First-principles data

Task: estimate the HSE06 result for substitutional Au on the Hf site in baddeleyite-type hafnium dioxide (charge -2, spin 1/2, about C1 symmetry, nucleus: Au with 4 O at 2.06 to 2.23 Å, part of the defect and with the most spin) (remark: transition-metal guests' couplings missed their lab check; the orbital term is left out, and may be large).
Answer: A(¹⁹⁷Au) principal value (smallest in magnitude) -169 MHz, middle-magnitude ¹⁹⁷Au hyperfine A-tensor eigenvalue -179 MHz, A(¹⁹⁷Au) principal value (largest in magnitude) -252 MHz and core-polarization part of the isotropic ¹⁹⁷Au hyperfine coupling -101 MHz

Q: What does HSE06 on r2SCAN geometries give for an H atom (neighbours Zn at 1.54 Å (which has 3 O), Ga at 1.95 Å (5 O); nearest O at 2.40 and 2.52 Å) at an O vacancy holding one H (charge -1; as H on metal; the missing O was bonded to 2 Ga and 2 Zn; nearest metals Zn at 2.0 Å, Ga at 2.0 Å, Zn at 2.0 Å, Ga at 2.4 Å and Zn at 3.3 Å) in InGaZnO4 in the amorphous state (remark: such values missed their lab check, which had only other elements; a learned potential made the glass; metals trap two of the electrons, and in HSE06 such forms are almost never as stable as charge +1)?
A: The ²H quadrupole coupling C_Q (eQV_zz/h) is 0.097 MHz and the asymmetry ηQ of the quadrupole coupling tensor is 0.02.

Task: estimate the B3LYP-D4/C-PCM with no outer waters result for aqueous-phase [Cu(C2H3N3)(H2O)2]+ (T-shaped, singlet, ligand bound by 1 ring N, protonated at ring N; ligand, in any protonation state: 1,2,3-triazole).
Answer: O-H bond distance (most positive H) 0.972 Å, ZPE correction 287.0 kJ mol⁻¹ and co-ordination number of the copper centre 3

Task: estimate the HSE06 on r2SCAN geometries result for an O atom (bonded to 1 In, 1 Ga and 2 Zn; 3.15 Å from the defect) at interstitial H (charge -1; as a hydroxyl; nearest metals Zn at 2.4 Å, Zn at 2.5 Å, In at 2.5 Å, Zn at 2.5 Å and In at 2.9 Å) in amorphous InGaZnO_x (In/Ga/Zn molar ratio 5/1/6) (remark: such values missed their lab check; a learned potential made the glass; metals trap two of the electrons, and in HSE06 such forms are almost never as stable as charge +1; includes a lasting rearrangement of the glass).
Answer: ¹⁷O quadrupole coupling constant (C_Q) -2.39 MHz

Q: What does rev-vdW-DF2 give for SiF3CH3 adsorbed on Mo(110)?
A: The ΔE_ZPE upon adsorption is 0 eV, the net atoms-in-molecules (AIM) charge of the adsorbate is -0.11 e, the ΔWF on adsorption, 1.12 nm² per adsorbate is -0.42 eV and the highest adsorbate normal-mode frequency (harmonic approximation) is 3036 1/cm.

Task: estimate the LDA result for Ruddlesden-Popper Ba3Zr2O7 ((001) film at -2% biaxial strain, space group Ccce, the ideal Ruddlesden-Popper cell's axes a ≤ b, single domain at 0 K and fixed strain) (remark: not checked against measurements).
Answer: large-signal εr (E ⊥ film plane, ±1 MV/cm) 24.7, out-of-plane polarization change ΔP⊥ under an applied field of 1 MV/cm 2.10 μC cm⁻² and stored energy density at an out-of-plane field of 1 MV/cm 1.05 J/cm³

Q: What does PBEsol on r2SCAN+rVV10 geometries give for Sr impurity replacing Hf at the 180° DW on (010) in the polar o-phase (Pca2_1) of HfO2 (tetragonal mode preserved across the wall, polar layers in registry, charge state -2, defect at (0, 0, 0) in the nonpolar parent cell, one defect per 53 Å² of wall) (remark: not checked against measurements; the wall slides freely from some places; uncorrected for its images' field, which can attract the wall)?
A: The defect binding energy at the domain wall, where positive values favour binding is 0.206 eV.

Q: What does B2GP-PLYP-D3(BJ)//ωB97X-D3(BJ) give for gas-phase MoH2F3 fragmenting into MoH2F2 and atomic fluorine (remark: not checked against measurements; a ground state's spin is unsure)?
A: The bond dissociation energy at 0 K is 4.34 eV.

Q: What does r2SCAN+rVV10 give for NaTaO3 perovskite ((001) epilayer, 0% equibiaxial strain, Pnma) (remark: not checked against measurements)?
A: The energy cost of straining the stress-free cell is -0.2 meV per formula unit and the mean in-plane stress (positive for tension) is -0.1 GPa.

Q: What does r2SCAN + Boltzmann transport give for Mg2Cu (Fddd) (lattice parameters ordered a < b < c) (remark: this method missed its lab check)?
A: The a-axis phonon-limited resistivity at 295 K is 5.26 μΩ cm, the ρph along the b axis at 295 K is 6.65 μΩ cm, the ρc(295 K), phonon-limited is 7.38 μΩ cm and the directionally averaged electron-phonon resistivity at 295 K is 6.30 μΩ cm.

Task: estimate the harmonic transition-state theory on rev-vdW-DF2 result for the loss of one H atom from adsorbed CH3C(CH2)N to the Co/Si-terminated CoSi(100) surface, leaving CH3C(CH)N* and H* (remark: this method missed its lab check on barriers).
Answer: log10 k_fwd (s⁻¹) at 200 °C 7.5, log10 k_fwd (s⁻¹) at 300 °C 8.5, log10 k_fwd (s⁻¹) at 400 °C 9.2 and log10(k_rev/s⁻¹) at 300 °C, per site at unit coverages 9.2

Q: What does RPBE//rev-vdW-DF2 give for the reaction P2* → 2 P* on Al-terminated γ-TiAl(110) (remark: not checked against measurements)?
A: The reaction energy with each species adsorbed separately is 0.16 eV.